{"compound": "amorphous InGaZnO4", "system": "O atom (bonded to 2 In and 1 Zn; to 3 In and 1 Zn without the defect; 3.46 Å from the defect) at an O vacancy (charge +2; the missing O was bonded to 1 In and 3 Zn; nearest metals Zn at 2.0 Å, In at 2.2 Å, Zn at 2.4 Å, Zn at 2.7 Å and Zn at 3.3 Å)", "method": "r2SCAN", "remark": "not checked against measurements; a learned potential made the glass; includes a lasting rearrangement of the glass; without the cell's charged background, about 0.2 eV higher per unit of positive charge; with the core hole its sign may differ", "initial-state O 1s binding-energy shift (relative to its element's mean in the defect-free film) [eV]": -0.01, "initial-state O 1s binding-energy shift (relative to the same atom without the defect) [eV]": -0.30}
{"compound": "amorphous mixed oxide of indium, gallium and zinc in the atomic proportions 1:3:6", "system": "O atom (bonded to 1 In, 1 Ga and 1 Zn; to 2 In, 1 Ga and 1 Zn without the defect; 3.47 Å from the defect) at interstitial H (charge -1; as a hydroxyl; nearest metals Zn at 2.4 Å, Zn at 2.7 Å, In at 2.7 Å, In at 2.7 Å and In at 2.8 Å)", "method": "r2SCAN", "remark": "not checked against measurements; a learned potential made the glass; metals trap two of the electrons, and in HSE06 such forms are almost never as stable as charge +1; includes a lasting rearrangement of the glass; without the cell's charged background, about 0.2 eV higher per unit of positive charge; with the core hole its sign may differ", "initial-state O 1s binding-energy shift (relative to its element's mean in the defect-free film) [eV]": -0.36, "initial-state O 1s binding-energy shift (relative to the same atom without the defect) [eV]": -1.02}
{"compound": "amorphous mixed oxide of indium, gallium and zinc in the atomic proportions 2:1:1", "system": "O atom (neighbours Zn at 1.95 Å (which has 4 O), Zn at 2.01 Å (4 O), In at 2.04 Å (4 O), Zn at 2.34 Å (5 O); 3.06 Å from the defect) at an O vacancy (charge 0; the missing O was bonded to 3 In and 1 Zn; nearest metals Zn at 1.7 Å, In at 2.1 Å, In at 2.1 Å, In at 2.6 Å and In at 3.5 Å)", "method": "r2SCAN", "remark": "not checked against measurements; a learned potential made the glass; with the core hole its sign may differ", "initial-state O 1s binding-energy shift (relative to its element's mean in the defect-free film) [eV]": 0.06, "initial-state O 1s binding-energy shift (relative to the same atom without the defect) [eV]": -0.44}
{"compound": "a-In-Zn-O (cation ratio In:Zn = 2:1)", "system": "O atom (bonded to 3 In; 3.21 Å from the defect) at interstitial H (charge +1; as a hydroxyl; nearest metals Zn at 2.3 Å, In at 2.6 Å, In at 2.7 Å, In at 2.8 Å and In at 2.8 Å)", "method": "r2SCAN", "remark": "not checked against measurements; a learned potential made the glass; without the cell's charged background, about 0.2 eV higher per unit of positive charge; with the core hole its sign may differ", "initial-state O 1s binding-energy shift (relative to its element's mean in the defect-free film) [eV]": -0.46, "initial-state O 1s binding-energy shift (relative to the same atom without the defect) [eV]": 0.14}
{"compound": "a-In-Ga-O (cation ratio In:Ga = 1:5)", "system": "O atom (bonded to 1 In and 2 Ga; 3.22 Å from the defect) at an O vacancy (charge 0; the missing O was bonded to 1 In and 2 Ga; nearest metals In at 1.5 Å, Ga at 1.8 Å, Ga at 2.5 Å, Ga at 3.4 Å and Ga at 3.7 Å)", "method": "r2SCAN", "remark": "not checked against measurements; a learned potential made the glass; with the core hole its sign may differ", "initial-state O 1s binding-energy shift (relative to its element's mean in the defect-free film) [eV]": -0.15, "initial-state O 1s binding-energy shift (relative to the same atom without the defect) [eV]": -0.16}
{"compound": "a-In-Ga-O (cation ratio In:Ga = 1:2)", "system": "O atom (bonded to 1 In and 3 Ga; 3.75 Å from the defect) at an O vacancy (charge +2; the missing O was bonded to 1 In and 2 Ga; nearest metals Ga at 2.1 Å, In at 2.1 Å, Ga at 2.2 Å, Ga at 2.6 Å and Ga at 3.4 Å)", "method": "r2SCAN", "remark": "not checked against measurements; a learned potential made the glass; includes a lasting rearrangement of the glass; without the cell's charged background, about 0.2 eV higher per unit of positive charge; with the core hole its sign may differ", "initial-state O 1s binding-energy shift (relative to its element's mean in the defect-free film) [eV]": 0.29, "initial-state O 1s binding-energy shift (relative to the same atom without the defect) [eV]": 0.37}
{"compound": "a-In-Zn-O (cation ratio In:Zn = 1:3)", "system": "O atom (bonded to 1 In and 3 Zn; 3.20 Å from the defect) at interstitial H (charge -1; as a hydroxyl; nearest metals Zn at 2.2 Å, In at 2.4 Å, Zn at 2.5 Å, In at 2.6 Å and Zn at 2.6 Å)", "method": "r2SCAN", "remark": "not checked against measurements; a learned potential made the glass; it may ionize in a larger cell; metals trap two of the electrons, and in HSE06 such forms are almost never as stable as charge +1; includes a lasting rearrangement of the glass; without the cell's charged background, about 0.2 eV higher per unit of positive charge; with the core hole its sign may differ", "initial-state O 1s binding-energy shift (relative to its element's mean in the defect-free film) [eV]": 0.10, "initial-state O 1s binding-energy shift (relative to the same atom without the defect) [eV]": 0.03}